We ran r²SCAN on Ca3Ce2TiP6 (C2/m) and found that its DOS-weighted average of E − E_VBM over occupied P 3p states is -1.68 eV. When C9H6BrClS (P2_1/c) is calculated with r2SCAN+rVV10, the DOS-weighted average of E − E_VBM over occupied Br 4p states is -2.07 eV, the 3p orbital population per Cl atom (occupied states) is 5.1 and the DOS-weighted average of E − E_VBM over occupied Cl 3p states is -3.39 eV. We ran r2SCAN+rVV10 on trigonal FeGa2S4 and found that its DOS-weighted average of E − E_VBM over occupied S 3p states is -4.27 eV. We ran r2SCAN+rVV10 on NaCrSnSe4 (Pm) and found that its DOS-weighted average of E − E_VBM over occupied Se 4p states is -2.25 eV. When BaCaGeSe4 (P21/m) is calculated with r2SCAN+rVV10, the DOS-weighted average of E − E_VBM over occupied Se 4p states is -2.03 eV. We ran r2SCAN+rVV10 on K4PdP2S8 (P-1) and found that its DOS-weighted average of E − E_VBM over occupied S 3p states is -2.28 eV. When Li4Sc3NpTe8 (R-3m) is calculated with r2SCAN+rVV10, the DOS-weighted average of E − E_VBM over occupied Te 5s states is -11.17 eV, the 5p orbital population per Te atom (occupied states) is 4.8 and the DOS-weighted average of E − E_VBM over occupied Te 5p states is -2.79 eV. When Li2Ba2US5 (C2/m) is calculated with r²SCAN, the DOS-weighted average of E − E_VBM over occupied S 3p states is -2.76 eV. When Sn4SeS3 (Pmn21) is calculated with r2SCAN+rVV10, the DOS-weighted average of E − E_VBM over occupied S 3p states is -3.26 eV. When CsRbWSe4 (P2_1/m) is calculated with r2SCAN+rVV10, the DOS-weighted average of E − E_VBM over occupied Se 4p states is -1.81 eV. We ran r2SCAN+rVV10 on Tl2CuGeBr5 (Cmc2_1) and found that its DOS-weighted average of E − E_VBM over occupied Ge 4s states is -7.41 eV, its 4p orbital population per Ge atom (occupied states) is 1.6, its 4p orbital population per Br atom (occupied states) is 5.3 and its DOS-weighted average of E − E_VBM over occupied Br 4p states is -3.49 eV. When Rb5GeP3 (Pnma) is calculated with r2SCAN+rVV10, the DOS-weighted average of E − E_VBM over occupied P 3p states is -1.29 eV.